Computed values

## ordered Cd0.5Zn0.5Te (No. 160), +1.2% shear deformation between [1-100] and [0001]
revPBE+D3(BJ)+U results
computed VBM–CBM gap: 1.03 eV

## Mg14SbSn (No. 38)
AM05 results
DOS near EF (about ±0.4 eV): 0.406 states/eV per atom